Q: What does G0W0@r2SCAN (with r2SCAN's spin-orbit coupling added) give for Ba2ZnS3 in No. 62?
A: The computed min. direct gap (G0W0, incl. SOC) is 3.50 eV and the computed direct QP gap minus fundamental QP gap (G_0W_0, SOC included) is 0.00 eV.

Q: What does G0W0@r2SCAN (with r2SCAN's spin-orbit coupling added) give for Pb3Hf2S7 in No. 36?
A: The computed min. direct gap (G0W0, incl. SOC) is 2.29 eV and the computed direct QP gap minus fundamental QP gap (G_0W_0, SOC included) is 0.06 eV.

Task: estimate the G0W0@r2SCAN (with r2SCAN's spin-orbit coupling added) result for Zr3SnO8 in No. 1.
Answer: computed min. direct gap (G0W0, incl. SOC) 5.59 eV and computed direct QP gap minus fundamental QP gap (G_0W_0, SOC included) 0.02 eV